amorphous Si3N4 with 4.3 NH2 and 4.3 NH per nm², reaction N-[C2H6ClSi]* + MoCl5 → N-MoCl4* + [C2H6ClSi]Cl at a full inhibitor layer of dichlorodimethylsilane (bound by SiMe2Cl2 + H* → SiC2H6Cl* + HCl; 2.6 per nm²), less one molecule per cell,, 1.16 nm² cell by HSE06-D3(BJ)//r²SCAN+rVV10 (remark: not checked against measurements; a structure isn't fully relaxed; from a constrained structure, not a true saddle; its edge-sharing tetrahedra may be unusually reactive; one patch of a glass that a learned potential made; the slab has a lower form) -> transition-state energy (relative to the separated reactants) 3.16 eV, activation barrier (from the adsorbed state) 4.55 eV
a-Al2O3 (7.2 OH/nm²), reaction pyrrole → NC4H4* + H* (by N-H scission), 1.11 nm² cell by rev-vdW-DF2//r²SCAN+rVV10 (remark: r2SCAN+rVV10 missed its lab check on barriers; one patch of a glass that a learned potential made; the slab has a lower form) -> transition-state energy (relative to the separated reactants) 0.52 eV
amorphous SiO2 with 4.1 OH per nm², reaction [C4H10O2Si]H* + HfCl4 → [C4H10O2Si]HfCl3* + HCl at a full inhibitor layer of butyltrihydroxysilane (bound by Si(nBu)(OH)3 + H* → SiC4H11O2* + H2O; 2.8 per nm²), 1.45 nm² cell by ωB97M-V//r²SCAN+rVV10 (remark: not checked against measurements; one patch of a glass that a learned potential made; the slab has a lower form) -> transition-state energy (relative to the separated reactants) -0.89 eV, activation barrier (from the adsorbed state) 0.94 eV, reaction energy (from the separated reactants to the adsorbed products) -1.11 eV, reaction energy (from the separated reactants to the separated products) -0.75 eV
Ru (0001), bare, reaction [CH3S]* + Hf(NMe2)4 → NMe2* + [CH3S]Hf(NMe2)3 (Hf(NMe2)4 = tetrakis(dimethylamido)hafnium) at a full inhibitor layer of methanethiol (bound by MeSH → CH3S* + ½ H2; 6.3 per nm²), 1.57 nm² cell by optB88-vdW//r²SCAN+rVV10 (remark: not checked against measurements) -> transition-state energy (relative to the separated reactants) 1.82 eV, activation barrier (from the adsorbed state) 2.68 eV, reaction energy (from the separated reactants to the adsorbed products) 1.50 eV, reaction energy (from the separated reactants to the separated products) 2.11 eV
a-HfO2 (6.7 OH/nm²), reaction O-H* + HfCp(NMe2)3 → O-Hf(C5H5)(NMe2)2* + HNMe2 (HfCp(NMe2)3 = (cyclopentadienyl)tris(dimethylamido)hafnium) at a full inhibitor layer of bis(dimethylamino)dimethylsilane (bound by SiMe2(NMe2)2 + H* → SiC4H12N* + C2H7N; 1.7 per nm²), less one molecule per cell,, 1.19 nm² cell by ωB97M-V//r²SCAN+rVV10 (remark: not checked against measurements; from a constrained structure, not a true saddle; one patch of a glass that a learned potential made) -> transition-state energy (relative to the separated reactants) -1.07 eV, activation barrier (from the adsorbed state) 0.51 eV, shift of the transition-state energy by the inhibitor (inhibited less uninhibited surface, each at its best site) 0.74 eV
W (110), bare, reaction HfCp(NMe2)3 → C11H22HfN3* + H* (by C-H scission; HfCp(NMe2)3 = (cyclopentadienyl)tris(dimethylamido)hafnium) at a full inhibitor layer of aniline (bound by aniline → C6H6N* + ½ H2; 2.0 per nm²), less one molecule per cell,, 1.48 nm² cell by r²SCAN+rVV10 (remark: not checked against measurements; an unconfirmed saddle) -> transition-state energy (relative to the separated reactants) -1.53 eV, activation barrier (from the adsorbed state) 0.71 eV, shift of the transition-state energy by the inhibitor (inhibited less uninhibited surface, each at its best site) 1.68 eV
Mo (110), bare, reaction Hf(NMe2)4 → C8H23HfN4* + H* (by C-H scission; Hf(NMe2)4 = tetrakis(dimethylamido)hafnium) at a full inhibitor layer of acetic acid (bound by AcOH → C2H3O* + O* + ½ H2; 3.9 per nm²), less one molecule per cell,, 1.54 nm² cell by rev-vdW-DF2//r²SCAN+rVV10 (remark: not checked against measurements; an unconfirmed saddle) -> transition-state energy (relative to the separated reactants) -1.00 eV, activation barrier (from the adsorbed state) 0.28 eV, shift of the transition-state energy by the inhibitor (inhibited less uninhibited surface, each at its best site) 1.82 eV